* trirutile Cr$_{2}$TeO$_{6}$: r2SCAN+rVV10 formation energy -1.95 eV/atom
* Cs2PbCl2F4 [I4/mmm]: r2SCAN+rVV10 formation energy -2.34 eV/atom
* monoclinic NaBTeO$_{5}$ [#5]: DFT-r2SCAN formation energy -1.70 eV/atom
* cubic Rb$_{2}$Hg [#225]: DFT-PBE formation energy -0.14 eV/atom